Computed values

Within vdW-DF2, Nb₈AlGaGe₂ [P422] is found to have a density of states within about 0.4 eV of the Fermi level of 0.793 states/eV per atom.
Within rev-vdW-DF2, RhPt₂Al₂ [C2/m] is found to have a density of states within about 0.4 eV of the Fermi level of 0.234 states/eV per atom.
Pb₃Ge₁₁ [R3m] was studied in SOGGA, where its density of states within about 0.4 eV of the Fermi level equals 0.149 states/eV per atom.
La4SeO [Cm] was studied in SCAN+rVV10, where its density of states within about 0.4 eV of the Fermi level equals 1.051 states/eV per atom.
RhSi₂ [Fm3̄m] was studied in LDA, where its density of states within about 0.4 eV of the Fermi level equals 0.329 states/eV per atom.
Within MS-B86bl, 4Hb-TaS2 [P63/mmc] (-1.5% biaxial strain in the (11-20) plane) is found to have a density of states within about 0.4 eV of the Fermi level of 0.501 states/eV per atom.
Ti₃RuPt₂Fe₃Al₃ [Imm2] was studied in r²SCAN (remark: doubtful), where its density of states within about 0.4 eV of the Fermi level equals 0.328 states/eV per atom, its spin polarisation near the Fermi level equals 12.03 %, its shear modulus (Hill average) equals 110.4 GPa, its Young's modulus (Hill average) equals 275.5 GPa, its highest zone-centre vibration of the computed cell equals 354.6 cm⁻¹ and its largest spin moment on one atom equals 1.205 μB.
FeMn₄ [I4/m] (pressure: 4 GPa) was studied in HISS (remark: doubtful: the run may have ended in a false, metastable or unconverged electronic or spin state), where its density of states within about 0.4 eV of the Fermi level equals 0.514 states/eV per atom and its largest spin moment on one atom equals 4.514 μB.
Within r²SCAN, Zr₂Mo [Fmmm] is found to have a density of states within about 0.4 eV of the Fermi level of 1.378 states/eV per atom, a Drude plasma energy (mean over directions) of 5.291 eV and a resistivity times mean free path, ρλ (mean over directions) of 6.911 10⁻¹⁶ Ω m².
La₃P₂S [C2/m] was studied in r²SCAN, where its density of states within about 0.4 eV of the Fermi level equals 0.304 states/eV per atom.
Within LDA, Fe₃Ni₅ [P2/m] is found to have a density of states within about 0.4 eV of the Fermi level of 1.158 states/eV per atom, a spin polarisation near the Fermi level of -39.42 % and a largest spin moment on one atom of 2.595 μB.
ZrSnPt₃Se₁₀ [P3m1] (pressure: 1.5 GPa) was studied in OFR2, where its density of states within about 0.4 eV of the Fermi level equals 0.180 states/eV per atom.
BaCaSn [P-1] was studied in r²SCAN, where its density of states within about 0.4 eV of the Fermi level equals 0.757 states/eV per atom and its highest zone-centre vibration of the computed cell equals 158.1 cm⁻¹.
Within MGGAC, Hf₃ZrTi₂Au₃Cu₃ [Cmm2] (uniaxial strain ∥ [001]: +2.4%, transverse dimensions constant) is found to have a density of states within about 0.4 eV of the Fermi level of 0.514 states/eV per atom.
BaPd₄O₈ [R3̄m] (cell parameters taken from BaNi₄O₈) was studied in PBEsol+SOC (remark: doubtful: a missing or small moment may come from starting with too little spin, or none), where its density of states within about 0.4 eV of the Fermi level equals 0.650 states/eV per atom.
Ti₃NbB₄ [Cm] was studied in GGA-PBEsol, where its density of states within about 0.4 eV of the Fermi level equals 0.486 states/eV per atom, its shear modulus (Hill average) equals 201.5 GPa, its Young's modulus (Hill average) equals 469.2 GPa, its highest zone-centre vibration of the computed cell equals 739.1 cm⁻¹, its energy of mixing from NbB and TiB in the Cmcm structure equals -5.827 meV/atom and its Poisson's ratio (Hill average) equals 0.164.
HfZrTiMnAl₃ [P3m1] was studied in HSE06 (remark: doubtful), where its density of states within about 0.4 eV of the Fermi level equals 0.335 states/eV per atom, its spin polarisation near the Fermi level equals 35.02 % and its largest spin moment on one atom equals 3.879 μB.
ordered Ba₀.₅Ca₁.₅Zn [P4mm] was studied in r²SCAN, where its density of states within about 0.4 eV of the Fermi level equals 0.821 states/eV per atom.
Within AM05, ordered Sn₂.₅Ge₀.₅C₂ [Imm2] is found to have a density of states within about 0.4 eV of the Fermi level of 0.141 states/eV per atom.
Within rev-vdW-DF2, B2 RuZr [Pm3̄m] is found to have a density of states within about 0.4 eV of the Fermi level of 0.395 states/eV per atom.
RhPtCu₂Te₈ [C2/m] was studied in WC, where its density of states within about 0.4 eV of the Fermi level equals 0.495 states/eV per atom and its energy of mixing from PtCuTe4 and RhCuTe4 in the P2/m structure equals 0.739 meV/atom.
Within SCAN, TaVCu₆Zn₄ [I4/mmm] is found to have a density of states within about 0.4 eV of the Fermi level of 0.459 states/eV per atom.
Within r²SCAN, Ni9In2Sb [P-3m1] is found to have a density of states within about 0.4 eV of the Fermi level of 0.741 states/eV per atom, a spin polarisation near the Fermi level of -32.53 %, a highest zone-centre vibration of the computed cell of 263.4 cm⁻¹, a largest spin moment on one atom of 0.204 μB and an energy of mixing from Ni3In and Ni3Sb in the Pm-3m structure of -16.33 meV/atom.
Within HISS, CuAg₂ [Fmmm] (remark: doubtful: the cells may differ in a second way, such as a distortion that only some of them made, so their differences needn't come from the stated change) is found to have a density of states within about 0.4 eV of the Fermi level of 0.220 states/eV per atom.
9R-BaRuO₃ [R3̄m] (uniaxially strained by +0.8% along [0001]) was studied in GGA-PBEsol, where its density of states within about 0.4 eV of the Fermi level equals 0.587 states/eV per atom, its energy relative to the unstrained cell equals 0.559 meV/atom and its uniaxial stress, positive in tension equals 1.711 GPa.
NbSeS [Pm] was studied in r2SCAN+D3(BJ)-ATM, where its density of states within about 0.4 eV of the Fermi level equals 0.651 states/eV per atom.
Within OFR2, Ti₇MnGe₄ [C2/m] (-0.8% (001) biaxial strain) is found to have a density of states within about 0.4 eV of the Fermi level of 0.705 states/eV per atom.
Within WC, MgNi₂Al [P4/mmm] is found to have a density of states within about 0.4 eV of the Fermi level of 0.497 states/eV per atom.
Ba2Pt2SnSbGe4 [Amm2] was studied in TASK (remark: doubtful: the average over energy may be far from the value at the Fermi level itself, and can even change the other way), where its density of states within about 0.4 eV of the Fermi level equals 0.301 states/eV per atom.
Li₃CoNi₅Ge₃ [Imm2] was studied in HISS, where its density of states within about 0.4 eV of the Fermi level equals 0.325 states/eV per atom and its energy of mixing from LiCo2Ge and LiNi2Ge in the Fm-3m structure equals 3.526 meV/atom.
Ni₂Li [P3̄m1] was studied in r²SCAN, where its density of states within about 0.4 eV of the Fermi level equals 0.930 states/eV per atom, its spin polarisation near the Fermi level equals -69.46 %, its highest zone-centre vibration of the computed cell equals 570.0 cm⁻¹ and its largest spin moment on one atom equals 0.668 μB.
rutile WO₂ was studied in TM, where its density of states within about 0.4 eV of the Fermi level equals 0.278 states/eV per atom.